Simulation summary

DFT (r2SCAN) gives a (101̄0) slab of Ru₄V₃Si (space group R3̄m) a work function of 4.23 eV. DFT (r2SCAN) predicts that antimony nitride (space group Fm3̄m) (ISPIN = 1) has a density of 7.41 g/cm³, a cohesive energy of 2.71 eV/atom and a states at Fermi level of 0.07 per eV per atom. DFT (r2SCAN) gives a (101) slab of NiTi₇C₁₆O₄₈ (space group P1̄) (ISPIN = 1) an ionization energy of 7.61 eV. G0W0 with spin-orbit coupling gives LiGe₃P₃ (space group Pmc2₁) a calculated band gap of 1.67 eV. DFT (r2SCAN) predicts that a dilute Cd solute in Hf5CN4 (space group R-3m) has a heat of solution of Cd of 2.12 eV, a heat of solution of Cd at saturation of 2.12 eV and a change of volume by one atom of Cd of 3.3 Å³. DFT (r2SCAN) gives Mo₂Ta₂C₃ (space group R3̄m) a density of 11.86 g/cm³, an energy above competing phases of 18 meV/atom, a cohesive energy of 7.58 eV/atom and a states at Fermi level of 0.30 per eV per atom. r²SCAN, against HSE06's band edges predicts that interstitial Na in IrN2 (space group P21/c) has a defect's donor level, below the conduction-band bottom of 0.10 eV and a defect's deepest level, from the nearer band edge of 0.10 eV. DFT (r2SCAN) predicts that Sn₈Cd₃Be₄AuP₁₆ (space group I4̄) has a net magnetic moment of 0.00 μB/atom. DFT (PBEsol) gives GaZr₄C₃ (space group P6₃/mmc) a bulk modulus of 170 GPa. DFT (r2SCAN) predicts that Pd4Cu (space group I4/mmm) (remark: the magnetic order is undecided) has a largest atomic moment of 0.35 μB, a magnetisation of 0.18 T, a size of the spin polarisation at Fermi level of 63 % and a lead of parallel spins over the best other order of 1 meV per magnetic atom. DFT (PBEsol) predicts that FeTb₁₆P₁₅ (space group Im3̄m) (remark: 4f moments left out; the magnetic order is undecided) has a net magnetic moment of 0.00 μB/atom. DFT (r2SCAN) gives V6SiC4 (space group Cmcm) a net magnetic moment of 0.00 μB/atom. r²SCAN+rVV10 predicts that thallic sulfide (space group R3̄m) has a formation energy of -0.14 eV/atom. DD-r²SCANH with spin-orbit coupling gives ZrPb₂S₄ (space group Pbam) an excess of the least direct gap over the band gap by DD-r2SCANH of 0.08 eV. DFT (r2SCAN) gives MoScSi (space group P6̄2m) a density of 5.56 g/cm³, an energy above competing phases of 148 meV/atom, a cohesive energy of 5.28 eV/atom and a states at Fermi level of 0.56 per eV per atom. DFT (r2SCAN) gives Ca2PaP3 (space group C2/m) a bulk modulus of 71 GPa.